- MgCd2O3 [No. 8]: DFT (PBEsol) calculated E_g 0.5 eV
- ordered Sn0.5Ge0.5 (010) [No. 44], 21.5 Å film, hydrogen-capped: hybrid DFT (HSE06) (remark: doubtful: the step to a band edge, which was taken from another method's bands, may not hold here) calculated E_g 0.0 eV
- InGa3AlP5 (11-20) [No. 160], 7.8 Å film: DFT (PBEsol) calculated E_g 1.2 eV
- InGa2Al2As5 (010) [No. 44], 8.1 Å film: DFT-LDA calculated E_g 0.9 eV
- KInTe2 [I4/mcm]: DFT (r2SCAN) calculated E_g 1.3 eV
- HfSSe [No. 11], 2D sheet, 2 layers: DFT-LDA calculated E_g 0.7 eV
- GST225 (010) [No. 8], 9.2 Å film: DFT-LDA calculated E_g 0.0 eV; vs expt.: bulk Ge2Sb2Te5 (amorphous): optical gap = 0.7 eV (approximate)
- Sc2VN3, (10-10) film, about 8 Å thick ({211} on the underlying cubic axes): rev-vdW-DF2 calculated E_g 0.0 eV
- IrCoSi4 [R-3m], (11-20) surface, 5.8 Å film: DFT (PBEsol) calculated E_g 0.0 eV
- W2MoS3Se3 [No. 8], 2D sheet, 2 layers: DFT (PBE) calculated E_g 1.2 eV
- Ge4H, 2D sheet, with Br for the outermost H: hybrid DFT (HSE06) calculated E_g 0.7 eV
- CaMgTe4 [No. 14]: PBE0@PBE calculated E_g 2.8 eV
- ScAlSb2 [R3m], (11-20) surface, 8.9 Å film: SCAN (remark: doubtful: the cells may differ in a second way, such as a distortion that only some of them made, so their differences needn't come from the stated change) calculated E_g 0.4 eV
- Ag2Se [P212121], (100) surface, 9.0 Å film: HSEsol calculated E_g 1.7 eV; vs expt.: bulk Ag2Se (β, orthorhombic, P212121): band gap = 0.15 eV (bulk)
- zinc-blende gallium monoarsenide: HSE06@PBE calculated E_g 0.9 eV; vs expt.: band gap = 1.43 eV (sphalerite, at Γ)
- ordered Mo0.5W0.5O2 [No. 7]: DFT (PBEsol) calculated E_g 0.0 eV